## monoclinic O1 S3 Zr2 (C2/m, no. 12)
r2SCAN meta-GGA results
mean Bader basin volume (Zr): 11.8 Å³
mean Bader basin volume (O): 12.8 Å³
mean Bader basin volume (S): 25.7 Å³

## monoclinic Cd1 Hf1 O5 Si1 (C2/c, no. 15)
r2SCAN meta-GGA results
distance to the next valence band: 0.00 eV

## rhombohedral Cu2 Pt1 Sn4 (R-3m, no. 166)
r2SCAN meta-GGA results
absorption of a small sphere in water (400 to 700 nm): 11 μm²/μm³
absorption of a small sphere in water (700 to 1350 nm): 3.8 μm²/μm³

## cubic Cs2 I6 K1 Lu1 (Fm-3m, no. 225)
r²SCAN + SOC results
valence spin splitting: 0.00 meV
valence spin splitting coefficient α: 0.00 eV Å
conduction spin splitting: 0.00 meV
conduction spin splitting coefficient α: 0.00 eV Å

## monoclinic Al1 In2 S6 Y1 (C2/c, no. 15)
r²SCAN+rVV10 results
electron density of states mass: 0.81 m_e
effective density of conduction states at 300 K: 1.8e+19 per cm³
distance to the next conduction band: 0.34 eV
hole mass: 1.2 m_e
hole density of states mass: 1.5 m_e
effective density of valence states at 300 K: 4.5e+19 per cm³

## orthorhombic Au1 Ga2 Mg6 (Immm, no. 71)
r2SCAN meta-GGA results
calculated band gap with spin-orbit coupling: 0.00 eV

## orthorhombic Mg5 Nd1 Ni1 (Cmcm, no. 63)
r2SCAN meta-GGA results
mean Bader charge (Nd): 1.03 e
mean Bader charge (Mg): 0.50 e
mean Bader charge (Ni): -3.52 e

## orthorhombic Ca1 In4 Ir1 (Pmma, no. 51)
r2SCAN meta-GGA results
unscreened plasma energy of free electrons: 3.53 eV
least unscreened plasma energy over polarisations: 3.00 eV
lowest plasmon: 12.60 eV
sunlight absorbed by an opaque piece: 43 %
daylight through a 10 nm film: 13 %
width of hyperbolic range: 0.00 eV